Simulation summary

Q: What does harmonic transition-state theory on r2SCAN+rVV10//rev-vdW-DF2 give for the reaction cyclo[CCCH2CH2CCCHCH]* → CCH2CH2CCCHCHC* on Ru(0001) (remark: the same calculation in rev-vdW-DF2 missed its lab check on barriers)?
A: The log10 of the forward rate constant in s⁻¹ (200 °C) is 8.4, the log10 of the forward rate constant in s⁻¹ (300 °C) is 9.3, the log10 of the forward rate constant in s⁻¹ (400 °C) is 9.9 and the log10 of the backward rate constant in s⁻¹ (300 °C) is 0.4.

Task: estimate the harmonic transition-state theory on optB88-vdW//rev-vdW-DF2 result for the reaction CHCC* → CCC* + H* on Si-terminated ZrSi2(021) (axes c < a < b) (remark: the same calculation in rev-vdW-DF2 missed its lab check on barriers).
Answer: log10 of the forward rate constant in s⁻¹ (200 °C) -1.1, log10 of the forward rate constant in s⁻¹ (300 °C) 1.4, log10 of the forward rate constant in s⁻¹ (400 °C) 3.2 and log10 of the backward rate constant in s⁻¹ (300 °C, per site at unit coverages) 4.1

Q: What does harmonic transition-state theory on rev-vdW-DF2 give for RhO(chd)* → RhO* + chd* on the Rh(111) surface (chd: 1,3-cyclohexadiene) (remark: this method missed its lab check on barriers; DFT didn't follow the whole path)?
A: The log10 of the forward rate constant in s⁻¹ (200 °C) is 3.5, the log10 of the forward rate constant in s⁻¹ (300 °C) is 4.9, the log10 of the forward rate constant in s⁻¹ (400 °C) is 5.9 and the log10 of the backward rate constant in s⁻¹ (300 °C, per site at unit coverages) is 7.5.

Task: estimate the harmonic transition-state theory on rev-vdW-DF2 result for the surface reaction SiI3N(C(CH3)(NCH3))(CH3)(ads) → SiI2N(C(CH3)(NCH3))(CH3)(ads) + I(ads) on RuSi(110) (CsCl structure type, Ru/Si termination) (remark: this method missed its lab check on barriers; a lower, chelated state may have been missed).
Answer: log10 of the forward rate constant in s⁻¹ (200 °C) 11.6, log10 of the forward rate constant in s⁻¹ (300 °C) 11.7 and log10 of the forward rate constant in s⁻¹ (400 °C) 11.8

Q: What does harmonic transition-state theory on RPBE//rev-vdW-DF2 give for the reaction CH3C(O)CC(CH)O* → CH2C(O)CC(CH)O* + H* on Ir(211)?
A: The log10 of the forward rate constant in s⁻¹ (200 °C) is 3.8, the log10 of the forward rate constant in s⁻¹ (300 °C) is 5.3, the log10 of the forward rate constant in s⁻¹ (400 °C) is 6.3 and the log10 of the backward rate constant in s⁻¹ (300 °C, per site at unit coverages) is 1.4.

Q: What does harmonic transition-state theory on RPBE//rev-vdW-DF2 give for CH3C* → CH2C* + H* on Mo(111)?
A: The log10 of the forward rate constant in s⁻¹ (200 °C) is 9.8, the log10 of the forward rate constant in s⁻¹ (300 °C) is 10.4, the log10 of the forward rate constant in s⁻¹ (400 °C) is 10.7 and the log10 of the backward rate constant in s⁻¹ (300 °C, per site at unit coverages) is 6.7.

Q: What does harmonic transition-state theory on rev-vdW-DF2 give for the reaction Co(CH3NC(CH3)NCH2)(Me-amd)* → Co(Me-amd)* + CH3NC(CH3)NCH2* on Co(0001) (Me-amd: N,N'-dimethylacetamidinate) (remark: this method missed its lab check on barriers)?
A: The log10 of the forward rate constant in s⁻¹ (200 °C) is 4.4, the log10 of the forward rate constant in s⁻¹ (300 °C) is 6.2, the log10 of the forward rate constant in s⁻¹ (400 °C) is 7.4 and the log10 of the backward rate constant in s⁻¹ (300 °C, per site at unit coverages) is 4.8.

Q: What does harmonic transition-state theory on RPBE//rev-vdW-DF2 give for the reaction AlH3F* → AlH3* + F* on Al-terminated Al3Ti(110)?
A: The log10 of the forward rate constant in s⁻¹ (200 °C) is 9.9, the log10 of the forward rate constant in s⁻¹ (300 °C) is 10.4, the log10 of the forward rate constant in s⁻¹ (400 °C) is 10.8 and the log10 of the backward rate constant in s⁻¹ (300 °C, per site at unit coverages) is 11.6.

Q: What does harmonic transition-state theory on RPBE//rev-vdW-DF2 give for H loss from CHCHCHC* to give CCHCHC* and H* on Si-terminated C49-TiSi2(021) (a axis shortest, b axis longest)?
A: The log10 of the forward rate constant in s⁻¹ (200 °C) is 6.4, the log10 of the forward rate constant in s⁻¹ (300 °C) is 7.6, the log10 of the forward rate constant in s⁻¹ (400 °C) is 8.4 and the log10 of the backward rate constant in s⁻¹ (300 °C, per site at unit coverages) is 5.6.

Q: What does harmonic transition-state theory on optB88-vdW//rev-vdW-DF2 give for AlBrCl(ads) → AlCl(ads) + Br(ads) on Al-terminated γ-TiAl(110) (remark: the same calculation in rev-vdW-DF2 missed its lab check on barriers)?
A: The log10 of the forward rate constant in s⁻¹ (200 °C) is 9.8, the log10 of the forward rate constant in s⁻¹ (300 °C) is 10.3, the log10 of the forward rate constant in s⁻¹ (400 °C) is 10.6 and the log10 of the backward rate constant in s⁻¹ (300 °C, per site at unit coverages) is 11.5.

Q: What does harmonic transition-state theory on RPBE//rev-vdW-DF2 give for the reaction Co(iPr-dad)2* → Co(iPr-dad)* + iPr-dad* on Si-terminated CoSi2(111) precovered with 4.0 I per nm² (1.49 nm² cell, iPr-dad: 1,4-diisopropyl-1,4-diazabutadiene) (remark: the path may rise further; only an estimate, as no saddle converged; may be too fast, as any rise to the separated fragments isn't counted; the reactant is unbound in this method, so this means little)?
A: The log10 of the forward rate constant in s⁻¹ (200 °C) is -15.6, the log10 of the forward rate constant in s⁻¹ (300 °C) is -10.6 and the log10 of the forward rate constant in s⁻¹ (400 °C) is -7.2.

Q: What does harmonic transition-state theory on r2SCAN+rVV10//rev-vdW-DF2 give for hydrogen transfer from adsorbed COH to the Si-terminated (10-11) surface of hexagonal MoSi2 to form adsorbed CO (remark: the same calculation in rev-vdW-DF2 missed its lab check on barriers)?
A: The log10 of the forward rate constant in s⁻¹ (200 °C) is 5.2, the log10 of the forward rate constant in s⁻¹ (300 °C) is 6.5, the log10 of the forward rate constant in s⁻¹ (400 °C) is 7.5 and the log10 of the backward rate constant in s⁻¹ (300 °C, per site at unit coverages) is -4.0.

Q: What does harmonic transition-state theory on optB88-vdW//rev-vdW-DF2 give for the reaction Ni(CH2CHCH)* → Ni* + CH2CHCH* on Al/Ni-terminated NiAl(110) (remark: the same calculation in rev-vdW-DF2 missed its lab check on barriers)?
A: The log10 of the forward rate constant in s⁻¹ (200 °C) is 4.2, the log10 of the forward rate constant in s⁻¹ (300 °C) is 5.7, the log10 of the forward rate constant in s⁻¹ (400 °C) is 6.8 and the log10 of the backward rate constant in s⁻¹ (300 °C, per site at unit coverages) is 10.1.

Task: estimate the harmonic transition-state theory on r2SCAN+rVV10//rev-vdW-DF2 result for the reaction Ta(cyclo[CCHCHCHCH])(Cp)* → Ta(Cp)* + cyclo[CCHCHCHCH]* on Si-terminated TaSi2(10-12) (remark: the same calculation in rev-vdW-DF2 missed its lab check on barriers).
Answer: log10 of the forward rate constant in s⁻¹ (200 °C) 2.4, log10 of the forward rate constant in s⁻¹ (300 °C) 4.3, log10 of the forward rate constant in s⁻¹ (400 °C) 5.7 and log10 of the backward rate constant in s⁻¹ (300 °C, per site at unit coverages) 0.1

Task: estimate the harmonic transition-state theory on optB88-vdW//rev-vdW-DF2 result for the reaction CCCHCHCHO* → CHCHCHCC* + O* on Cu(111) (remark: the same calculation in rev-vdW-DF2 missed its lab check on barriers).
Answer: log10 of the forward rate constant in s⁻¹ (200 °C) -4.1, log10 of the forward rate constant in s⁻¹ (300 °C) -1.3, log10 of the forward rate constant in s⁻¹ (400 °C) 0.7 and log10 of the backward rate constant in s⁻¹ (300 °C, per site at unit coverages) 5.1

Q: What does harmonic transition-state theory on optB88-vdW//rev-vdW-DF2 give for BN_ad → B_ad + N_ad on RhSi(011) (MnP-type, Si-terminated, axes b < a < c) (remark: the same calculation in rev-vdW-DF2 missed its lab check on barriers)?
A: The log10 of the forward rate constant in s⁻¹ (200 °C) is -17.3, the log10 of the forward rate constant in s⁻¹ (300 °C) is -12.0, the log10 of the forward rate constant in s⁻¹ (400 °C) is -8.3 and the log10 of the backward rate constant in s⁻¹ (300 °C, per site at unit coverages) is 6.7.

Task: estimate the harmonic transition-state theory on optB88-vdW//rev-vdW-DF2 result for the reaction Al(C2H5)2* + IrCl(CO)3* → Al(C2H5)2Cl* + Ir(CO)3* on the Al/Ir-terminated IrAl(110) surface (remark: the same calculation in rev-vdW-DF2 missed its lab check on barriers; only an estimate, as no saddle converged).
Answer: log10 of the forward rate constant in s⁻¹ (200 °C, per site at unit coverages) 13.0, log10 of the forward rate constant in s⁻¹ (300 °C, per site at unit coverages) 13.1, log10 of the forward rate constant in s⁻¹ (400 °C, per site at unit coverages) 13.1 and log10 of the backward rate constant in s⁻¹ (300 °C, per site at unit coverages) 4.7

Q: What does harmonic transition-state theory on optB88-vdW//rev-vdW-DF2 give for CH3NH* → CH3N* + H* on N/Ti-terminated TiN(100) (remark: the same calculation in rev-vdW-DF2 missed its lab check on barriers)?
A: The log10 of the forward rate constant in s⁻¹ (200 °C) is -2.0, the log10 of the forward rate constant in s⁻¹ (300 °C) is 0.6, the log10 of the forward rate constant in s⁻¹ (400 °C) is 2.4 and the log10 of the backward rate constant in s⁻¹ (300 °C, per site at unit coverages) is 7.0.

Q: What does harmonic transition-state theory on RPBE//rev-vdW-DF2 give for the P2(a) → 2 P(a) step on a RuAl(100) slab with Al termination?
A: The log10 of the forward rate constant in s⁻¹ (200 °C) is 11.3, the log10 of the forward rate constant in s⁻¹ (300 °C) is 11.5, the log10 of the forward rate constant in s⁻¹ (400 °C) is 11.7 and the log10 of the backward rate constant in s⁻¹ (300 °C, per site at unit coverages) is 0.4.

Task: estimate the harmonic transition-state theory on RPBE//rev-vdW-DF2 result for the reaction Sc(CH3C(CH2)CH3)Cl2* → ScCl2* + CH3C(CH2)CH3* on Al/Sc-terminated Al3Sc(111) (remark: only an estimate, as no saddle converged).
Answer: log10 of the forward rate constant in s⁻¹ (200 °C) 7.9, log10 of the forward rate constant in s⁻¹ (300 °C) 8.8, log10 of the forward rate constant in s⁻¹ (400 °C) 9.5 and log10 of the backward rate constant in s⁻¹ (300 °C, per site at unit coverages) 11.4

Q: What does harmonic transition-state theory on RPBE//rev-vdW-DF2 give for the reaction Mo(NH3)Cl4* → MoCl4* + NH3* on Mo/N-terminated β-Mo2N(001) (remark: only an estimate, as no saddle converged)?
A: The log10 of the forward rate constant in s⁻¹ (200 °C) is 6.6, the log10 of the forward rate constant in s⁻¹ (300 °C) is 8.1 and the log10 of the forward rate constant in s⁻¹ (400 °C) is 9.1.

Q: What does harmonic transition-state theory on r2SCAN+rVV10//rev-vdW-DF2 give for the reaction BN* → B* + N* on Al/Co-terminated CoAl(110) (remark: the same calculation in rev-vdW-DF2 missed its lab check on barriers; the slab's lower magnetic state isn't used)?
A: The log10 of the forward rate constant in s⁻¹ (200 °C) is -2.0, the log10 of the forward rate constant in s⁻¹ (300 °C) is 0.7, the log10 of the forward rate constant in s⁻¹ (400 °C) is 2.5 and the log10 of the backward rate constant in s⁻¹ (300 °C, per site at unit coverages) is 0.6.

Task: estimate the harmonic transition-state theory on optB88-vdW//rev-vdW-DF2 result for scission of a ring bond in cyclo[CCH(O)CHCCHCH]*, yielding CHCCHCHCCHO*, on W(110) (remark: the same calculation in rev-vdW-DF2 missed its lab check on barriers).
Answer: log10 of the forward rate constant in s⁻¹ (200 °C) 10.7, log10 of the forward rate constant in s⁻¹ (300 °C) 11.2, log10 of the forward rate constant in s⁻¹ (400 °C) 11.6 and log10 of the backward rate constant in s⁻¹ (300 °C) -4.6

Task: estimate the harmonic transition-state theory on optB88-vdW//rev-vdW-DF2 result for the reaction Ta(N(CH3)2)4(NH)* → Ta(N(CH3)2)3(NH)* + N(CH3)2* on N-terminated ε-TaN(10-11) (remark: the same calculation in rev-vdW-DF2 missed its lab check on barriers; no saddle, as the path falls straight to the products).
Answer: log10 of the forward rate constant in s⁻¹ (200 °C) 10.6, log10 of the forward rate constant in s⁻¹ (300 °C) 11.0, log10 of the forward rate constant in s⁻¹ (400 °C) 11.3 and log10 of the backward rate constant in s⁻¹ (300 °C, per site at unit coverages) -8.4